First-principles data

α-cristobalite SiO₂(101) surface with 4.9 single silanol groups per nm², Si atom (in C3H9O3Si; bonded to 3 C, and to O of the surface) of the adsorbed product of the step O-SiMe3* + O3 → O-SiMe2(CH2-OOOH)* (earlier: SiMe3(NMe2) binds at O-H and loses NMe2 as HNMe2), areal coverage of 0.61 per square nanometer by PBEsol ΔSCF on r²SCAN+rVV10 geometries (remark: not checked against measurements; the product may have lower forms) -> core-level Si 2p3/2 binding-energy shift (relative to Si bonded to N and 3 C in gaseous SiMe3(NMe2)) 0.79 eV
RuAl (Pm-3m), free-standing 1.04 nm thick (100) film, 7 atomic layers, both faces Al-terminated, with 5.6 F atoms/nm² adsorbed in an ordered layer on the top face, 300 K, current along [010] by PBEsol on rescaled r²SCAN geometries (remark: not checked against measurements) -> ballistic conductance per width (Fermi level shifted by -0.2 eV) 14.3 G₀/nm, ballistic conductance per width (Fermi level shifted by -0.1 eV) 13.2 G₀/nm, ballistic conductance per width (Fermi level shifted by +0.1 eV) 9.91 G₀/nm, ballistic conductance per width (Fermi level shifted by +0.2 eV) 8.75 G₀/nm